At the detailed balance with unit sticking on optB88-vdW//rev-vdW-DF2 level, Al(CH₃)₂Cl adsorbed on Al₃Sc(111) exposing both Al and Sc atoms (remark: the same calculation in rev-vdW-DF2 missed its lab check on binding energies; some starts fell apart, so it may be short-lived) shows a log10 of the desorption rate constant in s⁻¹ (200 °C) of 2.3, a log10 of the desorption rate constant in s⁻¹ (300 °C) of 4.9 and a log10 of the desorption rate constant in s⁻¹ (400 °C) of 6.6.
At the detailed balance with unit sticking on rev-vdW-DF2 level, CH₃NCCH₂* on Si-terminated NiSi₂(111) (remark: this method missed its lab check on binding energies) shows a log10 of the desorption rate constant in s⁻¹ (200 °C) of -3.1, a log10 of the desorption rate constant in s⁻¹ (300 °C) of 0.7 and a log10 of the desorption rate constant in s⁻¹ (400 °C) of 3.4.
At the detailed balance with unit sticking on optB88-vdW//rev-vdW-DF2 level, SiF₄ on the Ru/Si-terminated CsCl-type RuSi(110) surface (remark: the same calculation in rev-vdW-DF2 missed its lab check on binding energies) shows a log10 of the desorption rate constant in s⁻¹ (200 °C) of 12.3, a log10 of the desorption rate constant in s⁻¹ (300 °C) of 12.7 and a log10 of the desorption rate constant in s⁻¹ (400 °C) of 12.8.
At the detailed balance with unit sticking on r²SCAN+rVV10//rev-vdW-DF2 level, CH₂CHOH on Ir(111) (remark: the same calculation in rev-vdW-DF2 missed its lab check on binding energies) shows a log10 of the desorption rate constant in s⁻¹ (200 °C) of -0.6, a log10 of the desorption rate constant in s⁻¹ (300 °C) of 2.7 and a log10 of the desorption rate constant in s⁻¹ (400 °C) of 5.0.
According to detailed balance with unit sticking on optB88-vdW//rev-vdW-DF2, CH4 adsorbed on Si-terminated ZrSi2(021) (axes c < a < b) (remark: the same calculation in rev-vdW-DF2 missed its lab check on binding energies) has a log10 of the desorption rate constant in s⁻¹ (200 °C) of 10.9, a log10 of the desorption rate constant in s⁻¹ (300 °C) of 11.0 and a log10 of the desorption rate constant in s⁻¹ (400 °C) of 11.1.
At the detailed balance with unit sticking on rev-vdW-DF2 level, Al(pentane-2,4-dionato)Cl₂ adsorbate on NiAl(110) with mixed Al/Ni termination (acac: acetylacetonate) (remark: this method missed its lab check on binding energies) shows a log10 of the desorption rate constant in s⁻¹ (200 °C) of 7.3, a log10 of the desorption rate constant in s⁻¹ (300 °C) of 9.1 and a log10 of the desorption rate constant in s⁻¹ (400 °C) of 10.3.
At the detailed balance with unit sticking on rev-vdW-DF2 level, CH₂CCH₂ on Co(0001) (remark: this method missed its lab check on binding energies; the program warned about an electronic state) shows a log10 of the desorption rate constant in s⁻¹ (200 °C) of -1.7, a log10 of the desorption rate constant in s⁻¹ (300 °C) of 1.6 and a log10 of the desorption rate constant in s⁻¹ (400 °C) of 3.9.
At the detailed balance with unit sticking on RPBE//rev-vdW-DF2 level, Rh(acac)(CO)2 adsorbed on Si-terminated MnP-type RhSi(011) (axes b < a < c) (acac: acetylacetonate) (remark: the same calculation in rev-vdW-DF2 missed its lab check on binding energies) shows a log10 of the desorption rate constant in s⁻¹ (200 °C) of 9.1, a log10 of the desorption rate constant in s⁻¹ (300 °C) of 10.7 and a log10 of the desorption rate constant in s⁻¹ (400 °C) of 11.8.